compound & space group & theory & result \\
\hline
MnUF$_6$ & R$\bar{3}$ & DFT (r2SCAN) & density 4.60 g/cm³; cohesive energy 5.30 eV/atom \\
MnSiF$_7$ & P2$_1$ & r2SCAN+U+rVV10 & density 3.13 g/cm³; energy above competing phases 52 meV/atom \\